At the r²SCAN level, Hf2Au2Al in Cmmm shows an interband ε2 (3 eV) of 14 and an interband ε2 (5 eV) of 8.5. According to r²SCAN, LaCuBN in P4/nmm has an interband ε2 (3 eV) of 5.3 and an interband ε2 (5 eV) of 5.6. At the r²SCAN+rVV10 level, Sc4Te5S in C2/m shows an interband ε2 (0.5 eV) of 1.8, an interband ε2 (0.75 eV) of 0.71, an interband ε2 (1 eV) of 0.80, an interband ε2 (1.25 eV) of 6.2, an interband ε2 (1.5 eV) of 11 and an interband ε2 (2 eV) of 14. According to r²SCAN, Cu2ZrSi in Cmcm has an interband ε2 (3 eV) of 15 and an interband ε2 (5 eV) of 11. According to r²SCAN, La4Au3Ga in Pmm2 has an interband ε2 (3 eV) of 5.4 and an interband ε2 (5 eV) of 7.7. At the r²SCAN level, WNiP in P-62m shows an interband ε2 (3 eV) of 17 and an interband ε2 (5 eV) of 11. According to r²SCAN, LaAgZn2 in Fm-3m has an interband ε2 (3 eV) of 8.3 and an interband ε2 (5 eV) of 6.8. At the r²SCAN level, Y2NiSi in Amm2 shows an interband ε2 (0.5 eV) of 40, an interband ε2 (0.75 eV) of 52, an interband ε2 (1 eV) of 35, an interband ε2 (1.25 eV) of 28, an interband ε2 (1.5 eV) of 19 and an interband ε2 (2 eV) of 18. At the r²SCAN level, LaYSi3 in Cmcm shows an interband ε2 (3 eV) of 11 and an interband ε2 (5 eV) of 8.9. According to r²SCAN, Y4ScRu5 in P4/mmm has an interband ε2 (0.5 eV) of 27, an interband ε2 (0.75 eV) of 9.7, an interband ε2 (1 eV) of 5.0, an interband ε2 (1.25 eV) of 7.8, an interband ε2 (1.5 eV) of 8.5 and an interband ε2 (2 eV) of 11. At the r²SCAN level, Ba2RhAgIn6 in P-3m1 shows an interband ε2 (0.5 eV) of 72, an interband ε2 (0.75 eV) of 45, an interband ε2 (1 eV) of 29, an interband ε2 (1.25 eV) of 27, an interband ε2 (1.5 eV) of 18 and an interband ε2 (2 eV) of 15. According to r²SCAN, SrScIn in P4/nmm has an interband ε2 (3 eV) of 8.5 and an interband ε2 (5 eV) of 5.7. According to r²SCAN, Nb2CrRu in P4/mmm has an interband ε2 (0.5 eV) of 68, an interband ε2 (0.75 eV) of 54, an interband ε2 (1 eV) of 44, an interband ε2 (1.25 eV) of 43, an interband ε2 (1.5 eV) of 45 and an interband ε2 (2 eV) of 36. According to r²SCAN, V6Mo5As in Immm has an interband ε2 (3 eV) of 28 and an interband ε2 (5 eV) of 15. According to r²SCAN, Zr8CuAl2 in P4/mmm has an interband ε2 (0.5 eV) of 86, an interband ε2 (0.75 eV) of 62, an interband ε2 (1 eV) of 48, an interband ε2 (1.25 eV) of 41, an interband ε2 (1.5 eV) of 31 and an interband ε2 (2 eV) of 23. According to r²SCAN, ZrPd2Au in I4/mmm has an interband ε2 (3 eV) of 18 and an interband ε2 (5 eV) of 10.